Calculated properties

1. Pd₂PtB₂ in C2: HSE06 volume 12.0 Å³/atom